Simulation summary

At the PBEsol level, the (100) facet of ordered Cd0.4Zn0.6S0.8Se0.2 in No. 119 (3.9 Å thick) shows an electron affinity (EA) of 3.60 eV.
According to r2SCAN, the (100) facet of KTlS in No. 11 (16.7 Å thick) has an electron affinity (EA) of 1.60 eV.
At the r²SCAN+D4 level, the (11-20) facet of CsBiSTe in No. 160 (10.9 Å thick) shows an electron affinity (EA) of 2.57 eV.
According to HSE06+D3(BJ), a 2D slab of La2PbI2 in No. 164 (2-layer-thick film) has an electron affinity (EA) of 4.05 eV.
At the WC level, a (001)-cut slab of BaMgS2 (~9 Å thick, indexed on the ordered crystal's axes, outermost Ba replaced by Pb) shows an electron affinity (EA) of 3.80 eV.
According to HSE06, the (100) surface of Sr2Cu2CoO2S2 in I4/mmm (5.7 Å film) (remark: doubtful) has an electron affinity (EA) of 2.92 eV.
At the PBEsol level, the (100) surface of ZrTi2GeO8 in Cmm2 (9.7 Å film) shows an electron affinity (EA) of 6.18 eV.
According to EV93, the (11-20) surface of hexagonal Gd2O3 in P-3m1 (3.7 Å film) has an electron affinity (EA) of 1.62 eV. Measurements on Gd2O3 (Ia-3) find an electron affinity of 2.5 eV.
At the r2SCAN level, the (010) facet of wolframite-type scandium niobate in No. 13 (5.7 Å thick) shows an electron affinity (EA) of 3.73 eV.
According to PBEsol, the (001) facet of gadolinium disulfide in No. 14 (3.9 Å thick) has an electron affinity (EA) of 4.39 eV.
According to PBEsol, a (11-20)-cut slab of rubidium hexafluororuthenate(V) (~8 Å thick) has an electron affinity (EA) of 6.50 eV.
According to r²SCAN+rVV10, a 2D slab of InNbO3 in No. 148 (4-layer-thick film) has an electron affinity (EA) of 3.49 eV.
At the WC level, the (10-10) surface of wurtzite CdSe in P63mc (14.9 Å film) shows an electron affinity (EA) of 4.73 eV. In the lab, CdSe (wurtzite, P63mc) shows an electron affinity of 4.95 eV (300 K).
According to r2SCAN, a (11-20)-cut slab of FrLuSe2 (~8 Å thick, indexed on the ordered crystal's axes, outermost Fr replaced by Tl) has an electron affinity (EA) of 3.32 eV.
At the r²SCAN+SOC level, the (101) surface of Ca3W2N6 in I4/mmm (7.6 Å film) shows an electron affinity (EA) of 3.20 eV.
At the N12 level, the (001) facet of wolframite-type indium vanadate in No. 13 (4.9 Å thick) shows an electron affinity (EA) of 5.50 eV.
According to PBEsol, the (11-20) facet of Ga3N2P in No. 156 (10.2 Å thick) has an electron affinity (EA) of 4.46 eV.
At the r2SCAN level, the (10-11) facet of Li4BaAs2 in No. 166 (11.4 Å thick) shows an electron affinity (EA) of 1.73 eV.
According to r2SCAN, the (11-20) facet of ordered Mg0.4Cd0.6S0.6Se0.4 in No. 160 (6.2 Å thick) has an electron affinity (EA) of 3.61 eV.
At the PBEsol level, the (100) facet of Sn2Ge3C in No. 44 (3.9 Å thick) shows an electron affinity (EA) of 4.04 eV.
According to r²SCAN+D3(BJ), the (110) surface of Mg2V2O7 in C2/m (15.1 Å film) has an electron affinity (EA) of 4.76 eV.
According to HSE06, the (11-20) facet of cadmium(II) sulfide in No. 160 (8.2 Å thick) has an electron affinity (EA) of 3.93 eV. When CdS (P63mc) is measured, the electron affinity is 4.5 eV.
According to HSE06, the (100) facet of Cs2SnBr4I2 in No. 139 (15.9 Å thick) has an electron affinity (EA) of 4.88 eV.
At the TASK level, the (110) facet of ordered AgCl0.5Br0.5 in No. 122 (6.4 Å thick) shows an electron affinity (EA) of 3.59 eV.
According to PBEsol, the (100) facet of ordered GaP0.2Sb0.8 in No. 44 (6.3 Å thick) has an electron affinity (EA) of 4.75 eV.
According to PBEsol, the (10-10) facet of K2MnGeF6 in No. 148 (3.5 Å thick) has an electron affinity (EA) of 2.41 eV.
At the PBEsol level, the (100) facet of LiCaBi in No. 62 (3.8 Å thick) shows an electron affinity (EA) of 2.04 eV.
At the PBEsol level, the (100) facet of ordered Ga0.2Al0.8N in No. 82 (3.5 Å thick) shows an electron affinity (EA) of 4.97 eV.
According to HSE06, the (110) facet of NaTl2AlF6 in No. 225 (5.9 Å thick) has an electron affinity (EA) of 2.26 eV.
According to BLYP, the (100) facet of K2HgGeSe4 in No. 121 (7.9 Å thick) has an electron affinity (EA) of 2.85 eV.
At the r2SCAN level, the (010) facet of MgHg2SSe2 in No. 36 (10.9 Å thick) shows an electron affinity (EA) of 4.55 eV.
At the LDA level, the (010) surface of InSbTe4 in C2/m (4.3 Å film) shows an electron affinity (EA) of 4.04 eV.